reaction Co(acac)2* → Co(acac)* + acac* on Si-terminated CoSi2(111) precovered with 16.1 Si per nm², 1.49 nm² cell, acac: acetylacetonate by rev-vdW-DF2 (remark: the barrier may be too high, as the path starts above the reactants' lowest state; the program warned about an electronic state) -> transition-state Co–O bond length for the bond being broken 2.19 Å, transition-state imaginary-mode wavenumber with immobile slab atoms, sign dropped 40 cm-1, q_Bader(ads) at the TS -1.24 e, zero-point vibrational energy correction to the forward reaction barrier -0.04 eV
Si-Si bond cleavage in Si(OH)3-SiH(SiH3)2 (a cluster model of silicon) by OH⁻ in aqueous solution, 3 added explicit waters, c(etchant) = 1 mol/L, along the associative path by ωB97M-V/C-PCM//B3LYP-D4 (remark: this method missed its lab check) -> ΔGRC relative to isolated reactants (T = 25 °C) -18.6 kJ mol⁻¹, free energy of TS1 (Si–O formation with H transfer) relative to the isolated reactants at 25 °C 30.8 kJ mol⁻¹, free energy of intermediate 1 (adduct) at 25 °C with respect to the separated reactants 6.5 kJ mol⁻¹, G(INT2) − G(separated reactants) at 25 °C (bond broken, new group on the center) -53.5 kJ mol⁻¹, G_rel of the 3rd TS (H transfer, T = 25 °C, zero at separated reactants) -35.2 kJ mol⁻¹, free energy of the product complex with respect to the isolated reactants at 25 °C -105.0 kJ mol⁻¹
HfZrO4 in Pc, Fe on Hf's site, net spin 5 μB at charge +1 and 6 μB at charge 0 by HISS (remark: the same atoms are lower as another defect; the spin is unsure; such values missed their lab check) -> vertical photoluminescence energy for electron capture at charge +1 4.23 eV
N2H4 on Ru(10-15) with 2.4 Me-amd nm⁻² preadsorbed, 1.69 nm² cell, Me-amd: N,N'-dimethylacetamidinate by rev-vdW-DF2 (remark: this method missed its lab check on clean surfaces) -> ΔE_ads (negative for stable adsorption) -1.45 eV
In2O3 with an amorphous structure, In atom (neighbours O at 2.06, 2.10, 2.16, 2.16 and 2.31 Å; nearest metal In at 3.13 Å; 2.87 Å from the defect) at interstitial H (charge +1; as a hydroxyl; nearest metals In at 2.6 Å, In at 2.7 Å, In at 2.8 Å, In at 2.9 Å and In at 2.9 Å) by r2SCAN ΔSCF (remark: not checked against measurements; a learned potential made the glass; without the cell's charged background, about 0.2 eV higher per unit of positive charge) -> ΔEB(In 3d) with respect to the pristine-film In average 0.25 eV
cubic platinum dialuminide (PtAl2) in No. 225, B trapped at a vacancy of Al, B coordinated by 3 Pt and 3 Al, vacancy formation energy included, B from B2H6 releasing H2, removed Al referenced to elemental Al by r2SCAN+rVV10 on rescaled r2SCAN geometries (remark: not checked against measurements) -> heat of solution without zero-point correction 2.84 eV, ZPE-corrected solution energy (ZPE from r2SCAN) 2.46 eV
adsorbate-free Mo(110), band of the symmetric Mo-C stretch of C bonded to three Mo and O (one mode per cell) at the reacting site after the step W(CO)6 → W(CO)5* + CO*, in-plane cell area of 1.1 nm² by r2SCAN+rVV10 (remark: not checked against measurements; the product may have lower forms) -> IR intensity per cell from the dynamic dipole normal to the surface 0.0 km/mol
Sc_Hf in free-standing monolayer 1T-HfS2 by dielectric-dependent range-separated hybrid r2SCAN (remark: a shallow level, mostly set by the cell's size; depends on the cell's size; such values missed their lab check) -> (-/0) CTL above the VBM 0.67 eV, (-/0) CTL below the CBM 2.38 eV, position of the 0/-1 defect transition level relative to E_vac -6.82 eV
GaN (wurtzite), Ca content 25% and Nb content 12.5% of cation sites, no applied stress, one SQS realization with cell contents Ga30Ca12Nb6N48, uniformly poled (one domain) by LDA (remark: the same calculation in r2SCAN+rVV10 missed its lab check; functionals disagree widely) -> piezoelectric charge coefficient (d33) 9.4 pm/V, d33,f (clamped film, along c) 3.76 pm/V
cubic ZnCu in No. 221, (110) surface, 16.5 Å thick slab, relaxed (1×1) surface cell, cleaved between planes 2.06 Å apart, both surfaces terminated by Cu and Zn, Cu atom 2.14 Å below the topmost atom by r²SCAN -> outward displacement from the ideal bulk position 0.04 Å, in-plane displacement from the bulk position 0.00 Å, q_Bader -0.17 e, shortest copper-zinc distance 2.529 Å
amorphous phase of In-Ga-Zn-O with 2:1:1 cation stoichiometry, O atom (bonded to 2 In and 1 Ga; to 3 In and 1 Ga without the defect; 2.50 Å from the defect) at an O vacancy holding one H (charge -1; as H on metal; the missing O was bonded to 3 In and 1 Zn; nearest metals Zn at 1.7 Å, In at 1.9 Å, In at 2.0 Å, In at 2.4 Å and Ga at 3.7 Å) by HSE06 on r2SCAN geometries (remark: such values missed their lab check; a learned potential made the glass; it may ionize in a larger cell; metals trap two of the electrons, and in HSE06 such forms are almost never as stable as charge +1) -> NQCC C_Q for ¹⁷O 5.01 MHz
Si2CN4 in Aea2, Ta on C's site by r2SCAN with HSE06 band edges (remark: this method missed its lab check) -> most positive stable charge state 2 e
ZB indium(III) phosphide, sulfur-on-phosphorus substitution, lowest-energy configuration for each charge state by HSE -> triply degenerate eigenvalue of the elastic dipole tensor (q = +1, EF = Ev, > 0 for dilatation of the crystal) 1.1 eV
monoclinic zirconium dioxide, complex of a lanthanum-on-zirconium substitution and a scandium-on-zirconium substitution, charge -1, spin 1/2, about C1 symmetry, nucleus: O with 1 O at 2.12 Å, 3 Zr at 2.18 to 2.21 Å and 1 Sc at 2.66 Å, 2.12 Å from the atom with the most spin by r2SCAN on HSE06 geometries (remark: this charge is never the stable one) -> CQ(¹⁷O) -6.62 MHz, Voronoi spin population of the atom 0.453 electrons
cubic hafnium monocarbide (HfC) in No. 225, cadmium diffusing by the vacancy mechanism, Hf-site substitutional–vacancy pair, vacancy also on the Hf site by PBEsol on r2SCAN geometries (remark: the same calculation in r2SCAN missed its lab check; a lower resting form isn't counted; a lower path may be missing) -> activation energy of diffusion at a fixed vacancy concentration 1.44 eV
gaseous WOCl4(thf), name: tetrachlorooxo(tetrahydrofuran)tungsten by ωB97X-D3(BJ) -> length of the shortest bond between central W and ligand O 1.664 Å, longest centre–ligand distance r_max(W–O) 2.348 Å, distance from central W to ligand Cl 2.306 Å, smallest chlorine–tungsten–chlorine angle 89 degrees, ∠(Cl–W–Cl)_max 164 degrees, smallest Cl–W–O bond angle 82 degrees
α-cristobalite SiO2(101) with 4.9 single silanols per nm², band of the umbrella of CH3 bonded to Si (3 modes per cell) at the reacting site before the step O-SiMe3* + Sn(NMe2)4 → O-Sn(NMe2)3* + SiMe3(NMe2) (earlier: SiMe3(NMe2) binds at O-H and loses NMe2 as HNMe2), 1.6 nm² cell by r2SCAN+rVV10 (remark: such values missed their lab check in r2SCAN+rVV10) -> intensity-weighted band centre (harmonic) 1272 cm-1, harmonic vibrational frequency upon H-to-D isotopic substitution 1013 cm-1
elementary step Mo(C6H6)2* → Mo(C6H6)* + C6H6* on the Si-terminated tetragonal MoSi2(112) slab bearing 4.8 CH3 species per nm², in-plane cell area 1.65 nm² by harmonic transition-state theory on optB88-vdW//rev-vdW-DF2 (remark: the same calculation in rev-vdW-DF2 missed its lab check on clean surfaces' barriers; the barrier may be too high, as the path starts above the reactants' lowest state; the layer rearranges into a higher form than its reference, and a lower one may exist; the path may rise further; only an estimate, as no saddle converged; may be too fast, as any rise to the separated fragments isn't counted) -> log10 of the rate constant of the forward reaction in s⁻¹ at 200 °C 3.1, log10 of the rate constant of the forward reaction in s⁻¹ at 300 °C 4.6, log10 of the rate constant of the forward reaction in s⁻¹ at 400 °C 5.6, log10 γ (reaction probability per gas-phase collision with the surface, no blocking by the layer, 300 °C) -6.2
α-Al2O3 in R-3c, Y on Al's site next to Zn on Al's site, charge +2, spin 3/2, about C1 symmetry, nucleus: O with 3 Al at 1.87 to 2.01 Å, 4.75 Å from the atom with the most spin by r2SCAN on HSE06 geometries (remark: the ground state is unsure) -> CQ(¹⁷O) -9.27 MHz, Voronoi spin population of the atom 0.566 electrons
AlH2–acac bond cleavage in AlH2(acac)*, leaving AlH2* and acac*, on Co(0001), acac: acetylacetonate by RPBE//rev-vdW-DF2 (remark: the path may rise further; only an estimate, as no saddle converged; a reactant or product has no intact minimum; the reactant is unbound in this method, so this means little) -> energy barrier for the surface reaction from the adsorbed initial state 1.01 eV
gas-phase formation of AlH(CH3CH2O)(CH3) and CH4 from AlH(CH3)2 and CH3CH2OH by protonolysis by ωB97M-V//ωB97X-D3(BJ) (remark: this method missed its lab check on activation energies) -> enthalpy of the singlet transition state relative to the separated reactants at 298 K -23.1 kJ mol⁻¹
PtCoO2 in R-3m, delafossite structure, in shear on (0001) along [01-10], other stresses relaxed by r²SCAN -> strain energy at 1.4% shear strain 0.5 meV/atom, strain energy at 3.5% shear strain 3.3 meV/atom, strain energy at 7% shear strain 13.4 meV/atom, strain energy at 10.5% shear strain 30.5 meV/atom, strain energy at 14% shear strain 54.9 meV/atom, strain energy at 17.5% shear strain 87.2 meV/atom
SiI3N(CH3)2* → SiI2N(CH3)2* + I* on the Sc/Si-terminated ScSi(010) surface (lattice constants c < a < b) by RPBE//rev-vdW-DF2 (remark: it probably has a faster way to split; no saddle, as the path falls straight to the products; a reactant or product has no intact minimum) -> Ea,app along the proposed path (gas-phase reactant as reference) -0.15 eV
O vacancy with 2 N in place of 2 O beside it near the interface of HfO2 on Si(001), depth 0.3 Å into a-HfO2 above interface 1, the upper Si(001) face by r²SCAN (remark: one site in one model; a metastable level in HSE06; includes a wider rearrangement of the stack; its rebonding leaves an atom further out short of a bond; the same calculation in HSE06 missed its lab check) -> Fermi energy relative to the Si VBM at which charge states -1 and -2 are equally stable 0.69 eV
β-Si3N4(0001) with 6.0 NH2 and 6.0 NH per nm², band of the N-H stretch of hydrogen-bonded NH bonded to two Si (one mode per cell) at the reacting site after the step N-H* + Si(nPr)(OMe)3 → N-Si(nPr)(OMe)2* + MeOH, 1.5 nm² cell by rev-vdW-DF2 (remark: such values missed their lab check in r2SCAN+rVV10; the product may have lower forms) -> wave number (harmonic) 3163 cm-1
1H-MoSe2 monolayer (free-standing) with one upper-face Se replaced by O, plus one He atom, at its physisorption minimum on the upper side by r2SCAN+rVV10 -> net magnetic moment 0.00 μ_B
rhombohedral bismuth(III) selenide, silver at an interstitial site, using elemental reference phases for the atomic chemical potentials by r2SCAN+rVV10 with HSE06 band edges (remark: a lower state may be missing; not checked against measurements) -> formation energy with the Fermi level at midgap 0.16 eV, defect charge state q (EF at midgap) 1 e
bare Rh(111), Si atom (bonded to 4 Br) of intact adsorbed SiBr4, coverage 1.01 per nm² by r2SCAN ΔSCF on r2SCAN+rVV10 geometries (remark: its lab check passed, but had no case like this; at best metastable, as a reacted form is lower) -> Si 2p3/2 BE (vs. EF, one-point calibration to experiment) 102.18 eV
reaction Ir(EtCp)(cod)* → Ir(EtCp)* + cod* on Ir(211) precovered with 7.7 O per nm², 1.82 nm² cell, cod: 1,5-cyclooctadiene by optB88-vdW//rev-vdW-DF2 (remark: the same calculation in rev-vdW-DF2 missed its lab check on clean surfaces' barriers; any barrier to entering the layer is left out) -> transition-state energy relative to the gas-phase reactant -1.42 eV
amorphous-phase Sc2O3, one triplet O2 molecule, at one cell's bottleneck, in a ring of 4 Sc and 4 O atoms, centred 1.1 Å from the nearest atom of the undisturbed glass, closest contact O to Sc 2.21 Å by r2SCAN+rVV10 (remark: a learned potential made the glass; bonds of the glass change; the search can miss sites where the gas takes an electron or reacts; for the intact gas, which may also react with the glass; the gas is partly an ion, which semilocal DFT favours; some of the gas's spin passes to the glass; one of the path's saddles is unconfirmed, so the barrier may be too low; a lower path may be missing) -> jump length across the barrier 2.1 Å, max. net displacement of a matrix atom in the diffusion jump 1.1 Å, Em of that single hop from its higher-energy site (coarser settings) 0.53 eV, energy barrier for that single jump from its lower-energy side at coarser settings 0.81 eV
diamond cubic silicon, complex of a substitutional gold dopant and vanadium at an interstitial site, charge -1, spin 3/2, about C3v symmetry, nucleus: Si with 3 Si at 2.34 to 2.35 Å, 1 Au at 2.46 Å and 1 V at 2.72 Å, 2.72 Å from the atom with the most spin, mean of 3 alike by PBEsol on HSE06 geometries (remark: sensitive to the k-mesh; the isotropic part lacks core polarization) -> ²⁹Si a_iso 10.7 MHz, ²⁹Si anisotropic hyperfine parameter b (with A∥ = a + 2b) 1.60 MHz
InGaZnO4 (R3m) with [W_Zn] = 7.7×10²⁰ cm⁻³ (6.25% of all Zn sites), separate Ga and Zn layers, neutral dopants (periodic supercell), pristine r2SCAN lattice, site symmetry 3m, spin-orbit coupling excluded by LAK on r2SCAN geometries (remark: not checked against measurements) -> mean energy of the second-lowest majority-spin tungsten d level in the conduction band above the valence band maximum 4.57 eV, second-lowest majority-spin W d resonant band minimum in the conduction band relative to the VBM 4.51 eV, upper edge of the second-lowest majority-spin W d resonance in the conduction band relative to the VBM 4.62 eV, filling fraction of the second-lowest W d level in the conduction band for the majority spin 0.0 %, W weight of the second-lowest majority-spin W d level in the CB 59 %